First-principles data

* W(110) precovered with 0.5 ML O in threefold hollow sites (2×1), with 7.1 F/nm² then adsorbed, removal of one surface atom as W(g), in-plane supercell area: 1.13 nm2: r2SCAN+rVV10 (remark: not checked against measurements; a rebuilt layer, which a real surface needn't reach; an upper bound) ΔE_rem (minimum over sites found, any ligands supplied by the surface) 7.94 eV
* Ge(111), each top Ge atom capped by one Cl, after adsorption of 6.4 Cl nm⁻², removal of one surface atom as GeCl4(g), in-plane supercell area: 1.25 nm2: HSE06//r2SCAN+rVV10 (remark: not checked against measurements; a rebuilt layer, which a real surface needn't reach; an upper bound) ΔE_rem (minimum over sites found, any ligands supplied by the surface) 0.56 eV
* HBr adsorbed on clean Si(100)-p(2×2) with tilted dimers, 5.1 molecules nm⁻², removal of one surface atom as SiBr4(g), in-plane supercell area: 1.18 nm2: rev-vdW-DF2//r2SCAN+rVV10 (remark: not checked against measurements; a rebuilt layer, which a real surface needn't reach; an upper bound) ΔE_rem (minimum over sites found, any ligands supplied by the surface) 3.18 eV
* initially clean, unterminated 4H-SiC(11-20) after adsorbing 0.9 nm⁻² of S, removal of one surface atom as SiS(g), in-plane supercell area: 1.07 nm2: rev-vdW-DF2//r2SCAN+rVV10 (remark: not checked against measurements; an upper bound) ΔE_rem (minimum over sites found, any ligands supplied by the surface) 4.75 eV